| Formula | Symmetry | System | Functional | Remark | Result |
|---|---|---|---|---|---|
| iridium nickel germanide IrNiGe2 | #31 | (100) surface, 3.6 Å thick | r²SCAN | doubtful: it includes the strain energy of another functional's geometry | surface energy 1.30 J/m2 |
| SnPtSSe3 | #6 | two-dimensional structure, 2 monolayers | r2SCAN+rVV10 | doubtful | electron affinity 4.62 eV |
| Mn2ZnAl intermetallic | #123 | (110) surface, 5.7 Å thick | GGA-PBEsol | - | surface energy 2.07 J/m2 |
| bismuth antimonide BiSb | #11 | (010) surface, 9.0 Å thick | rVV10 | doubtful: it includes the strain energy of another functional's geometry | surface energy 0.50 J/m2 |